Simulation summary

| formula | space group | case | functional | superconducting temperature with 0.02 electrons per atom in r2SCAN [K] | superconducting temperature by anisotropic theory with 0.02 electrons per atom in r2SCAN [K] | electron-phonon coupling λ with 0.02 electrons per atom in r2SCAN | logarithmic mean energy of the phonons that couple with 0.02 electrons per atom in r2SCAN [meV] |
|---|---|---|---|---|---|---|---|
| ReAlSi | Fdd2 | carriers: electrons, per-atom: 0.02 | DFT-r2SCAN | 0.0 | 0.0 | 0.25 | 21.2 |